Simulation summary

crystal & space group & system & theory & result \\
\hline
V2AlC & P63/mmc & Si migration by the interstitial mechanism & r²SCAN & m_Si at the TS 0.0 Bohr magnetons; relaxation volume ΔV_rel at the transition state 13.4 Å³; nearest silicon-aluminum distance at the transition state 2.26 Å; nearest silicon-vanadium distance at the transition state 2.46 Å \\
Zr & P6_3/mmc & Si substitutional (Si_Zr) & r²SCAN & local magnetic moment on Si 0.0 Bohr magnetons; Ω_rel -14.9 Å³; nearest Si–Zr separation 3.06 Å \\